Computed values

ZrThF8 in P-4, No. 81 by HSE06 -> calculated minimum direct energy gap 8.03 eV
caesium silver bismuth chloride double perovskite by HSE06 -> calculated minimum direct energy gap 3.84 eV
Tl6O2Se in P31m, No. 157 by HSE06 -> calculated minimum direct energy gap 1.34 eV
Na3GaP2 in Ibam by HSE06 -> calculated minimum direct energy gap 1.98 eV
sodium aluminum dioxide (NaAlO2) in I-42d, No. 122 by r2SCAN -> calculated minimum direct energy gap 5.03 eV
aluminium thiophosphate (AlPS4) in I222, No. 23 by r2SCAN+rVV10 -> calculated minimum direct energy gap 2.94 eV
NiGeS in P2_13, No. 198 by HSE06 -> calculated minimum direct energy gap 0.62 eV
TiNaCs3O4 in P2_13, No. 198 by HSE06 -> calculated minimum direct energy gap 3.58 eV
C4H2N2S2 in P-1, No. 2 by HSE06+D3 -> calculated minimum direct energy gap 4.38 eV, density 1.76 g/cc, decomposition energy ΔE_d (compound minus competing phases) 305 meV atom⁻¹
lead(II) orthovanadate (Pb3V2O8) in C2/c, No. 15 by HSE06 -> calculated minimum direct energy gap 3.99 eV, calculated E_g (with SOC) 3.83 eV
Ba(SeH)2 in P-1 by HSE06 -> calculated minimum direct energy gap 4.21 eV
ordered BaZr0.5Ti0.5S3 in P2_1/c, No. 14 by HSE06 -> calculated minimum direct energy gap 1.21 eV